First-principles data

Formula  Space group  System  Functional  Remark  Result  expt.
Ga₂NP  P3m1, #156  in the Al₂NP lattice  DFT (LDA)  -  D(E) averaged from about 0.2 eV below to about 0.2 eV above EF 0.084 states/eV per atom  -
Mn₂BiBr  R3m, #160  -  rev-vdW-DF2  -  D(E) averaged from about 0.2 eV below to about 0.2 eV above EF 0.785 states/eV per atom; avg. Fermi velocity vF 2.445 10⁵ m/s; spin polarization near the Fermi level -21.21 %; maximum atom-resolved spin moment 2.969 Bohr magnetons  -
PbPtCo₂O₄  P2/m, #10  -  DFT-PBEsol  -  D(E) averaged from about 0.2 eV below to about 0.2 eV above EF 0.270 states/eV per atom  -
Zr₂CN  P4/mmm, #123  -  DFT (r2SCAN)  -  D(E) averaged from about 0.2 eV below to about 0.2 eV above EF 0.237 states/eV per atom; avg. Fermi velocity vF 8.481 10⁵ m/s; modulus of rigidity (Hill average) 185.8 GPa; VRH Young's modulus 446.3 GPa; elastic stiffness constant C11 489.8 GPa; elastic stiffness constant C12 142.7 GPa  -
Cu  Fm-3m  -  DFT-PBEsol  -  D(E) averaged from about 0.2 eV below to about 0.2 eV above EF 0.303 states/eV per atom; avg. Fermi velocity vF 10.73 10⁵ m/s; modulus of rigidity (Hill average) 60.67 GPa; VRH Young's modulus 162.9 GPa; elastic stiffness constant C11 214.6 GPa; elastic stiffness constant C12 151.7 GPa  shear modulus 44.1 GPa (291 K), Young's modulus 120 GPa (293 K, soft), C11 166.1 GPa (fcc, single crystal, 298 K, adiabatic), C12 121.4 GPa (A1, single crystal, 298 K, adiabatic)
WN  I4/mmm, #139  +2.4% equibiaxial strain in (001), other strain components zero  DFT-PBE  -  D(E) averaged from about 0.2 eV below to about 0.2 eV above EF 0.548 states/eV per atom; average in-plane normal stress (+ tensile, − compressive) 15.94 GPa  -
W₂SiGe  Pmmm, #47  -  TPSS  -  D(E) averaged from about 0.2 eV below to about 0.2 eV above EF 0.660 states/eV per atom; avg. Fermi velocity vF 6.363 10⁵ m/s  -
MoRe₃  I4/mmm, #139  -  DFT (LDA)  -  D(E) averaged from about 0.2 eV below to about 0.2 eV above EF 0.803 states/eV per atom; avg. Fermi velocity vF 7.067 10⁵ m/s  -
Fe3SeO6  R3  on the lattice of Fe3SO6  DFT (r2SCAN)  doubtful: the average over energy may be far from the value at the Fermi level itself, and can even change the other way  D(E) averaged from about 0.2 eV below to about 0.2 eV above EF 0.699 states/eV per atom; spin polarization near the Fermi level -37.13 %  -
MnCoPdNi  Pmmm, #47  +1% biaxial strain parallel to (001)  DFT (LDA)  -  D(E) averaged from about 0.2 eV below to about 0.2 eV above EF 1.399 states/eV per atom; spin polarization near the Fermi level -6.11 %; maximum atom-resolved spin moment 2.958 Bohr magnetons  -
TiZr2HfSi4  Pmm2  -  vdW-DF-cx  -  D(E) averaged from about 0.2 eV below to about 0.2 eV above EF 0.449 states/eV per atom  -
LuNi₂Si₂  I4/mmm, #139  in the LuPt₂Si₂ lattice  SCAN  -  D(E) averaged from about 0.2 eV below to about 0.2 eV above EF 0.605 states/eV per atom  -
Ba₂BiNbO₆  P4/mmm, #123  -  DFT-PBE  -  D(E) averaged from about 0.2 eV below to about 0.2 eV above EF 0.119 states/eV per atom  -
Zr2Ag  I4/mmm  +2% uniaxial strain along [100]  DFT (r2SCAN)  -  D(E) averaged from about 0.2 eV below to about 0.2 eV above EF 0.507 states/eV per atom; avg. Fermi velocity vF 4.293 10⁵ m/s  -
Si₃GeSn₂  Imm2, #44  uniaxial strain ε = +3% along [010]  DFT-PBE  -  D(E) averaged from about 0.2 eV below to about 0.2 eV above EF 0.141 states/eV per atom; strain-induced change in total energy 6.040 meV/atom; uniaxial stress (tension positive) 2.364 GPa  -
delta-Ni2Al3  P-3m1  -  DFT (r2SCAN)  -  D(E) averaged from about 0.2 eV below to about 0.2 eV above EF 0.236 states/eV per atom  -
Ta₃V₃C₂N  P3, #143  -  DFT (r2SCAN)  -  D(E) averaged from about 0.2 eV below to about 0.2 eV above EF 0.410 states/eV per atom  -
Au₄InGa  C2, #5  in the Au₄InSn lattice  DFT-PBE  doubtful: this method may have relaxed the cell to another structure than the given one  D(E) averaged from about 0.2 eV below to about 0.2 eV above EF 0.375 states/eV per atom  -
TiPdSi₂  Pmn2₁, #31  uniaxial strain ε = +1% along [001]  DFT-PBEsol  -  D(E) averaged from about 0.2 eV below to about 0.2 eV above EF 0.418 states/eV per atom; strain-induced change in total energy 0.846 meV/atom; uniaxial stress (tension positive) 2.032 GPa  -
Ti6BSi2  P-62m  +3% biaxial strain in the (0001) plane  DFT (r2SCAN)  -  D(E) averaged from about 0.2 eV below to about 0.2 eV above EF 0.564 states/eV per atom  -
SrSi₂Ge  P4/mmm, #123  under 0.5 GPa  DFT (r2SCAN)  doubtful  D(E) averaged from about 0.2 eV below to about 0.2 eV above EF 0.260 states/eV per atom; avg. Fermi velocity vF 6.610 10⁵ m/s  -
PtReS₂Se₂  P3m1, #156  -  PBE+D3(BJ)  -  D(E) averaged from about 0.2 eV below to about 0.2 eV above EF 0.785 states/eV per atom  -
Pt₃Zn₃Ge₂  Pm, #6  -2.4% equibiaxial strain in (001), other strain components zero  DFT-PBEsol  -  D(E) averaged from about 0.2 eV below to about 0.2 eV above EF 0.311 states/eV per atom; strain-induced change in total energy 17.50 meV/atom; average in-plane normal stress (+ tensile, − compressive) -7.941 GPa  -
Mo₂NiCo  P3m1, #156  -  DFT (LDA)  -  D(E) averaged from about 0.2 eV below to about 0.2 eV above EF 1.066 states/eV per atom; avg. Fermi velocity vF 2.919 10⁵ m/s; spin polarization near the Fermi level -8.44 %; maximum atom-resolved spin moment 0.696 Bohr magnetons  -
SnSi₄Ge₅  R3m, #160  -2.25% equibiaxial strain in (0001), other strain components zero  GFN1-xTB (tight binding)  -  D(E) averaged from about 0.2 eV below to about 0.2 eV above EF 0.080 states/eV per atom; strain-induced change in total energy 14.02 meV/atom; average in-plane normal stress (+ tensile, − compressive) -4.278 GPa  -
MoGeSi  I4mm, #107  +2.4% biaxial strain parallel to (110)  DFT (LDA)  -  D(E) averaged from about 0.2 eV below to about 0.2 eV above EF 0.180 states/eV per atom; avg. Fermi velocity vF 4.090 10⁵ m/s  -
HfMoCN  R3m, #160  in the TiMoCN lattice  DFT (LDA)  -  D(E) averaged from about 0.2 eV below to about 0.2 eV above EF 0.340 states/eV per atom; avg. Fermi velocity vF 5.865 10⁵ m/s  -
HfWO₄  P4/mmm, #123  -  WC  -  D(E) averaged from about 0.2 eV below to about 0.2 eV above EF 0.696 states/eV per atom  -
In  I4/mmm, #139  -  DFT-PBE  -  D(E) averaged from about 0.2 eV below to about 0.2 eV above EF 0.470 states/eV per atom; avg. Fermi velocity vF 14.32 10⁵ m/s; ΔE (vs. I-43m phase) -9.16 meV/atom  -
Li₃RuC₄  Immm, #71  in the Sc₃RuC₄ lattice  DFT-PBEsol  -  D(E) averaged from about 0.2 eV below to about 0.2 eV above EF 0.295 states/eV per atom  -
Li₂LaCd  Fm-3m, #225  -  RPBE+D3  -  D(E) averaged from about 0.2 eV below to about 0.2 eV above EF 1.169 states/eV per atom; avg. Fermi velocity vF 2.610 10⁵ m/s; modulus of rigidity (Hill average) 11.95 GPa; VRH Young's modulus 31.52 GPa; elastic stiffness constant C11 40.72 GPa; elastic stiffness constant C12 23.08 GPa  -
BaCr₂SnO₆  P4/mmm, #123  -  DFT-PBEsol  -  D(E) averaged from about 0.2 eV below to about 0.2 eV above EF 0.504 states/eV per atom; spin polarization near the Fermi level 96.49 %; maximum atom-resolved spin moment 1.954 Bohr magnetons  -